* pristine Co(0001) slab, band of the bend of CH bonded to two C and two Co (mixed with the bend of NH bonded to C and two Co; bend of CH bonded to two C; the higher in wavenumber of 2 such; one mode per cell) at the reacting site after the step aniline → NHPh* + H* (aniline dissociates at a bond to H), slab model with a cell area of 0.8 nm²: r2SCAN+rVV10 (remark: not checked against measurements; the product may have lower forms) surface-normal component of the infrared intensity per cell 0.1 km/mol